Simulation summary

Task: estimate the GGA-PBE result for the Tb₂W₂Si₂C (001) surface [C2/m, No. 12].
Answer: H adsorption energy (PBE) -0.79 eV, N adsorption energy (PBE) -0.96 eV and E_ads(H) − E_ads(N) (PBE) 0.17 eV